Computed values

We ran r²SCAN on intermetallic Ti$_4$Mo$_5$ (C2/m) and found that its smallest molybdenum–molybdenum separation d$_{min}$ is 2.58 Å and its nearest-neighbour Ti–Mo distance is 2.68 Å.

We ran r²SCAN on intermetallic ScRhAl$_5$ (P4/mmm) and found that its average volume per atom is 17 Å^3/atom.

We ran r²SCAN+rVV10 on Bi$_2$MnS$_4$ (bismuth manganese sulfide) (Fd$\bar{3}$m) and found that its ⟨q$_{Bader}$⟩(Bi) is 1.39 e, its ⟨q$_{Bader}$⟩(Mn) is 1.26 e and its ⟨q$_{Bader}$⟩(S) is -1.01 e.

When K3Cu2Br7 (I4/mmm) is calculated with r²SCAN+U+rVV10, the C$_{abs}$/V of a small sphere in water (400–700 nm) is 9.1 μm²/μm³ and the C$_{abs}$/V of a small sphere in water (700–1350 nm) is 30 μm²/μm³.

We ran r²SCAN+rVV10 on NbMo$_2$Te$_6$ (niobium molybdenum telluride) (C2/m) and found that its D(E$_F$) with spin-orbit interaction is 0.05 per eV per atom.

When Rb$_2$UOCl$_5$ (I4mm) is calculated with r²SCAN+U, the ΔE$_{hull}$ is 34 meV per atom and the mass per unit volume is 3.67 g/cc.

We ran r²SCAN on Ru$_2$Si (ruthenium silicide) (C2/m) and found that its Im ε$_{inter}$ at ħω = 3 eV is 27 and its Im ε$_{inter}$ at ħω = 5 eV is 8.4.

When plutonium tetrachloride (PuCl$_4$) (Cmmm) is calculated with r²SCAN+rVV10, the m$_e$* is 4.00 m₀.

When Sr2MgSbAs (Cmc21) is calculated with r²SCAN+rVV10, the electric field gradient V$_{zz}$ at Mg is -0.96 ×10²¹ V/m², the EFG asymmetry (Mg) is 0.58, the magnitude of the Mg quadrupole coupling constant is 4.61 MHz, the frequency of the uppermost Mg NQR line is 1.31 MHz, the electric field gradient V$_{zz}$ at Sb is -12.1 ×10²¹ V/m² and the EFG asymmetry (Sb) is 0.72.

We ran r²SCAN+rVV10 on Sm2Te3 (Pnma) and found that its nearest-neighbour Sm–Te distance is 3.14 Å.

When La5Al (C2/m) is calculated with r²SCAN, the 11 component of the elastic stiffness tensor in Voigt notation is 41.8 GPa, the 12 component of the elastic stiffness tensor in Voigt notation is 11.5 GPa, the 13 component of the elastic stiffness tensor in Voigt notation is 13.8 GPa, the 22 component of the elastic stiffness tensor in Voigt notation is 50.5 GPa, the 23 component of the elastic stiffness tensor in Voigt notation is 21.6 GPa and the 33 component of the elastic stiffness tensor in Voigt notation is 43.0 GPa.

When ZnGeN2 (P21/c) is calculated with r²SCAN, the 46 component of the elastic stiffness tensor in Voigt notation is 6.2 GPa.

When Mg$_2$ScPN$_4$ (Pmn2$_1$) is calculated with r²SCAN, the ⟨q$_{Bader}$⟩(Mg) is 1.70 e, the ⟨q$_{Bader}$⟩(Sc) is 1.92 e, the ⟨q$_{Bader}$⟩(P) is 3.52 e and the ⟨q$_{Bader}$⟩(N) is -2.21 e.

When intermetallic La$_6$NiAl$_2$ (P$\bar{6}$2m) is calculated with r²SCAN, the density of states at the Fermi level is 0.89 per eV per atom.

We ran r²SCAN+rVV10 on Ag$_2$MnSnTe$_4$ (silver manganese tin telluride) (I$\bar{4}$2m) and found that its ab-plane effective electron mass is 0.15 m₀ and its c-axis electron effective mass is 0.19 m₀.

We ran r²SCAN+rVV10 on BaPdZnSb$_2$ (barium palladium zinc antimonide) (P4/nmm) and found that its Ba 5d partial density of states at the Fermi level per eV per Ba atom is 0.15, its Pd 4d partial density of states at the Fermi level per eV per Pd atom is 0.27, its Zn 3d partial density of states at the Fermi level per eV per Zn atom is 0.005, its Sb 5s partial density of states at the Fermi level per eV per Sb atom is 0.037 and its Sb 5p partial density of states at the Fermi level per eV per Sb atom is 0.31.

We ran GW (G0W0 from r²SCAN) on rubidium hexafluorobromate (RbBrF$_6$) (R$\bar{3}$m) and found that its calculated min. direct gap is 7.51 eV, its Z factor at the valence band edge is 0.79, its QP renormalization factor Z$_{CBM}$ is 0.82, its calculated fundamental gap including spin–orbit effects is 7.26 eV and its calculated direct gap E$_g$,dir with spin-orbit coupling included is 7.28 eV.

When Sr$_2$Pd$_3$InGe$_4$ (strontium palladium indium germanide) (P$\bar{4}$m2) is calculated with r²SCAN, the enthalpy of formation is -0.6 eV atom⁻¹.

When Zn3Al (P4/mmm) is calculated with r²SCAN, the optical reflectivity R at 450 nm is 81 %, the optical reflectivity R at 550 nm is 75 %, the optical reflectivity R at 633 nm is 86 % and the optical reflectivity R at 650 nm is 89 %.

When intermetallic TaSn$_2$ (I4/mcm) is calculated with r²SCAN, the Ta 5d partial density of states at the Fermi level per eV per Ta atom is 0.97, the Sn 5s partial density of states at the Fermi level per eV per Sn atom is 0.041 and the Sn 5p partial density of states at the Fermi level per eV per Sn atom is 0.34.

When Ir$_2$In$_2$B (iridium indium boride) (Immm) is calculated with r²SCAN, the 44 component of the elastic stiffness tensor in Voigt notation is 41.7 GPa, the 55 component of the elastic stiffness tensor in Voigt notation is 62.2 GPa and the 66 component of the elastic stiffness tensor in Voigt notation is 80.3 GPa.

We ran r²SCAN on Gd$_3$SnO (gadolinium tin oxide) (Pm$\bar{3}$m) and found that its logarithmic derivative of the magnetic moment with respect to volume is 0.14 and its B is 81.0 GPa.

We ran r²SCAN on intermetallic Mo$_2$CuGa$_5$ (P$\bar{4}$m2) and found that its Im ε$_{inter}$ at ħω = 0.5 eV is 10, its Im ε$_{inter}$ at ħω = 0.75 eV is 13, its Im ε$_{inter}$ at ħω = 1 eV is 13, its Im ε$_{inter}$ at ħω = 1.25 eV is 12, its Im ε$_{inter}$ at ħω = 1.5 eV is 12 and its Im ε$_{inter}$ at ħω = 2 eV is 17.

When SrZrAs$_2$ (strontium zirconium arsenide) (R3m) is calculated with r²SCAN+rVV10, the Im ε$_{inter}$ at ħω = 0.5 eV is 3.7, the Im ε$_{inter}$ at ħω = 0.75 eV is 7.1, the Im ε$_{inter}$ at ħω = 1 eV is 15, the Im ε$_{inter}$ at ħω = 1.25 eV is 22, the Im ε$_{inter}$ at ħω = 1.5 eV is 20 and the Im ε$_{inter}$ at ħω = 2 eV is 7.6.